Computed values

With LDA (VWN), we obtain for Nb$_{3}$Al$_{2}$Mo$_{4}$ (P-3m1) a density of states within about 0.2 eV of the Fermi level of 0.666 states/eV per atom.